Calculated properties

HSE06 hybrid DFT run on La3Rh2In3 (P-62m), (10-10) surface, 13.2 Å film (remark: doubtful: it includes the strain energy of another functional's geometry) finished: E_surf = 0.96 J m⁻²
DFT (PBEsol) run on tetragonal Ag₂BaBSe₄(100) surface (I4̄2m, #121), 17.0 Å film finished: E_surf = 0.42 J m⁻²
PET-OMat-S (machine-learned potential) run on trigonal TiTl₂LiCl₆(101̄0) surface (P3̄m1, #164), 11.9 Å film finished: E_surf = 0.04 J m⁻²
GAM run on SrNiCuSi (P-6m2), (11-20) surface, 10.1 Å film (remark: doubtful: it includes the strain energy of another functional's geometry) finished: E_surf = 1.08 J m⁻²
DFT (PBEsol) run on monoclinic Al₆WNb(010) surface (C2/m, #12), 5.8 Å film finished: E_surf = 2.02 J m⁻²
r²SCAN+SOC run on hexagonal Sn₃Pd₂IrLa₃(101̄0) surface (P6̄2m, #189), 19.6 Å film (remark: doubtful: it includes the strain energy of another functional's geometry) finished: E_surf = 1.09 J m⁻²
HSE06 hybrid DFT run on tetragonal ordered BeSn₀.₅Ge₀.₅P₂(100) surface (I4̄, #82), 13.2 Å film (remark: doubtful: it includes the strain energy of another functional's geometry) finished: E_surf = 1.15 J m⁻²
HSE06 hybrid DFT run on tetragonal PdRuSc₂(110) surface (P4/mmm, #123), 6.8 Å film (remark: doubtful: it includes the strain energy of another functional's geometry) finished: E_surf = 1.88 J m⁻²